Computed values

We ran PBEsol+DMFT on trigonal Ru3Ag2Co7 in P3m1, no. 156 and found that its maximum long-time d-shell magnetic moment in the paramagnetic phase is 1.023 μ_B, its maximum equal-time d-shell moment is 1.687 μ_B and its mass enhancement m*/m is 2.266. We ran PBEsol+DMFT on monoclinic Fe3CoPd2 in C2/m, no. 12 and found that its maximum long-time d-shell magnetic moment in the paramagnetic phase is 2.538 μ_B and its maximum equal-time d-shell moment is 2.765 μ_B. When triclinic RuN4 in P-1, no. 2 is calculated with PBEsol+DMFT, the maximum long-time d-shell magnetic moment in the paramagnetic phase is 0.110 μ_B, the maximum equal-time d-shell moment is 1.271 μ_B and the mass enhancement m*/m is 1.137. We ran PBEsol+DMFT on BiV2F9 in P321 and found that its maximum long-time d-shell magnetic moment in the paramagnetic phase is 1.966 μ_B and its maximum equal-time d-shell moment is 2.080 μ_B. We ran PBEsol+DMFT on monoclinic Ca2Y3TiO8 in Cm, no. 8 and found that its maximum long-time d-shell magnetic moment in the paramagnetic phase is 0.847 μ_B and its maximum equal-time d-shell moment is 1.332 μ_B. We ran PBEsol+DMFT on Cr6AlP in Pm-3 and found that its maximum long-time d-shell magnetic moment in the paramagnetic phase is 0.111 μ_B, its maximum equal-time d-shell moment is 1.939 μ_B and its mass enhancement m*/m is 1.251. We ran PBEsol+DMFT on tetragonal CoGaGe in P4/nmm, no. 129 (+2.4% biaxial strain in the (001) plane) and found that its maximum long-time d-shell magnetic moment in the paramagnetic phase is 0.318 μ_B, its maximum equal-time d-shell moment is 1.389 μ_B and its mass enhancement m*/m is 1.546. We ran PBEsol+DMFT on rhombohedral Ca2Rh3Pt in R-3m, no. 166 (at 2.5 GPa) and found that its maximum long-time d-shell magnetic moment in the paramagnetic phase is 0.111 μ_B, its maximum equal-time d-shell moment is 1.164 μ_B and its mass enhancement m*/m is 1.206. When CrCo2PdN in P4/mmm (+2.4% uniaxial strain along [001]) is calculated with PBEsol+DMFT, the maximum long-time d-shell magnetic moment in the paramagnetic phase is 3.366 μ_B and the maximum equal-time d-shell moment is 3.637 μ_B. When monoclinic Co2Pt2NiAl in C2/m, no. 12 (-3% uniaxial strain along [001]) is calculated with PBEsol+DMFT, the maximum long-time d-shell magnetic moment in the paramagnetic phase is 0.925 μ_B, the maximum equal-time d-shell moment is 1.630 μ_B and the mass enhancement m*/m is 2.185. When orthorhombic HfCr2N in Immm, no. 71 is calculated with PBEsol+DMFT, the maximum long-time d-shell magnetic moment in the paramagnetic phase is 3.051 μ_B and the maximum equal-time d-shell moment is 3.465 μ_B. When β-Co (-1% uniaxial strain along [001]) is calculated with PBEsol+DMFT, the maximum long-time d-shell magnetic moment in the paramagnetic phase is 0.657 μ_B, the maximum equal-time d-shell moment is 1.590 μ_B and the mass enhancement m*/m is 2.079.